{"formula": "gas-phase dissociative electron attachment e⁻ + Mo(CO)(PMe3) → Mo(PMe3)⁻ + CO", "xc": "PBE0-D3(BJ)//ωB97X-D3(BJ)", "remark": "not checked against measurements", "thermochemical threshold at 0 K [eV]": 1.72}
{"formula": "amorphous InGaZnO4 of low density (5.24 g/cm³)", "case": "Zn atom (bonded to 4 O at 1.89 to 2.18 Å), defect-free, quenched sample 3", "xc": "HSE06 on r2SCAN geometries", "remark": "such values missed their lab check; a learned potential made the glass", "⁶⁷Zn quadrupole coupling C_Q (eQV_zz/h) [MHz]": 29.1}
{"formula": "α-quartz silica", "case": "iridium substituting for silicon (Ir_Si), charge 0, spin 3/2, about C1 symmetry", "xc": "DD-PBE0 on HSE06 geometries", "N↑ − N↓ summed over all Ir atoms [electrons]": 2.01, "N↑ − N↓ summed over all O atoms [electrons]": 0.96, "N↑ − N↓ summed over all Si atoms [electrons]": 0.03}
{"formula": "gas-phase abstraction Ni(tmeda)Cl2 + CH3 → Ni(CH3N(CH2)CH2CH2N(CH3)CH3)Cl2 + CH4", "case": "tmeda: tetramethylethylenediamine", "xc": "PW6B95-D3(BJ)//ωB97X-D3(BJ)", "remark": "the same calculation in ωB97M-V missed its lab check on activation energies; spin-contaminated", "enthalpy of activation at 298 K (doublet pathway, from separated reactants) [kJ/mol]": 91.0}
{"formula": "Re3B", "sg": "Cmcm, orthorhombic", "case": "r2SCAN structure, axes a < c < b", "xc": "r2SCAN meta-GGA", "product of bulk resistivity and electron mean free path for current along a, with constant mean free path [×10⁻¹⁶ Ω m²]": 7.23, "resistivity–mean free path product for transport along b, constant-λ approximation [×10⁻¹⁶ Ω m²]": 15.9, "ρ₀λ product along c (constant mean free path approximation) [×10⁻¹⁶ Ω m²]": 8.30, "ρ_0λ from the directionally averaged conductivity in the constant-mean-free-path approximation [×10⁻¹⁶ Ω m²]": 9.33}
{"formula": "Ir3Si", "sg": "I4/mcm, tetragonal", "xc": "RPBE//rev-vdW-DF2", "remark": "not checked against measurements", "free energy of formation at 200 °C from harmonic phonons [eV per atom]": -0.368, "free energy of formation at 300 °C from harmonic phonons [eV per atom]": -0.368, "free energy of formation at 400 °C from harmonic phonons [eV per atom]": -0.369}
{"formula": "the gas-phase dissociative electron attachment e⁻ + MnCl2 → MnCl + Cl⁻", "xc": "B2GP-PLYP-D3(BJ)//ωB97X-D3(BJ)", "remark": "not checked against measurements", "thermochemical threshold at 0 K [eV]": 0.97}
{"formula": "fluorite calcium fluoride", "case": "oxygen substituting for fluorine (O_F), in its lowest form at each charge", "xc": "DD-r2SCAN", "remark": "not checked against measurements", "diagonal component of the isotropic elastic dipole tensor, P_11 = P_22 = P_33 (charge state -1, E_F at VBM, positive for lattice expansion) [eV]": 3.3}
{"formula": "amorphous TiO2 with 4.1 OH per 100 Å² of surface", "case": "H2O adsorbed on a full inhibitor layer of ethanol (bound by EtOH + OH* → C2H5O* + H2O; 4.1 per nm²), 1.46 nm² cell", "xc": "ωB97M-V//r2SCAN+rVV10", "remark": "r2SCAN+rVV10 missed its lab check on layers' densities and losses; one patch of a glass that a learned potential made", "molecular E_ads, negative for exothermic adsorption [eV]": -0.84}
{"formula": "atomic O adsorbed on Ru(0001) precovered with 2.0 tmm per nm²", "case": "1.02 nm² cell, tmm: trimethylenemethane", "xc": "rev-vdW-DF2", "nearest-neighbour O_ads–Ru_surf distance [Å]": 2.00}
{"formula": "beta-silicon nitride", "sg": "P6_3/m, hexagonal", "case": "hydrogen–oxygen complex (H_i–O_i), charge 0, spin 1/2, about C1 symmetry", "xc": "r2SCAN on HSE06 geometries", "remark": "this charge is never the stable one", "N↑ − N↓ summed over all H atoms [electrons]": 0.02, "N↑ − N↓ summed over all N atoms [electrons]": 0.43, "N↑ − N↓ summed over all O atoms [electrons]": 0.56, "N↑ − N↓ summed over all Si atoms [electrons]": -0.01}
{"formula": "dimerized Si(100)-(2×1) slab bearing one NH2 per dimer along one side of the row and one H per dimer along the other", "case": "reaction Si-H* + SiMe3(NMe2) → Si-NMe2* + SiHMe3 (SiMe3(NMe2) = (dimethylamino)trimethylsilane), 1.18 nm² cell, gas at 10 Pa", "xc": "transition-state theory on r2SCAN+rVV10", "remark": "this method missed its lab check on sticking probabilities; a higher saddle may lie on the way; an unconfirmed saddle; from a constrained structure, not a true saddle; with estimated vibrations", "log10 of the net rate per site in s⁻¹ at 150 °C, ignoring competing reactions": -15.9, "log10 of the net rate per site in s⁻¹ at 250 °C, ignoring competing reactions": -13.6, "log10 of the net rate per site in s⁻¹ at 350 °C, ignoring competing reactions": -12.0, "log10 of the net rate per site in s⁻¹ at 450 °C, ignoring competing reactions": -10.8}